First-principles data

r2SCAN run on Th2PoTe (Fm-3m) finished: mass density = 11.14 g/cm3, ΔE vs. competing phases = 8 meV/atom, crystal binding energy relative to isolated atoms = 5.15 eV/atom, Fermi-level density of states = 0.42 per eV per atom
r2SCAN+rVV10 run on rubidium dimolybdate (Rb2Mo2O7) (Ama2) finished: mass density = 4.14 g/cm3, ΔE vs. competing phases = 9 meV/atom, crystal binding energy relative to isolated atoms = 5.32 eV/atom